tetragonal Ta₂Nb₂CN₃ in P4/mmm, pressure: 4 GPa by r²SCAN -> DOS near EF (about ±0.2 eV) 0.447 states/eV per atom
tetragonal MoH in P4₂/mmc by PBEsol -> DOS near EF (about ±0.2 eV) 0.543 states/eV per atom, average Fermi velocity 5.001 10⁵ m/s